Ge3Si8Sn in P3m1, No. 156, neutral germanium vacancy (V_Ge) (site 2 of 3), 36-atom cell, from the pure elements
functional: PW91
remark: doubtful: it includes the strain energy of another functional's geometry
formation enthalpy: 3.21 eV

Al3Cu2 in P-3m1, No. 164, neutral interstitial carbon (C_i), 30-atom cell, Al-rich
functional: AM05
remark: doubtful: it includes the strain energy of another functional's geometry
formation enthalpy: 2.08 eV